compound  space group  theory  calculated bandgap [eV]
RuFeCoGa  No. 131  HSE06  0.00